{"formula": "Yb2CdS4", "sg": "I4_1/amd", "case": "Cd-site In, 1 out of 4", "xc": "HSE06 hybrid DFT", "ΔE_sub [eV]": -1.46}
{"formula": "NaCaInF6", "sg": "P3", "xc": "GW (G₀W₀@HSE06)", "computed E_gap [eV]": 8.68}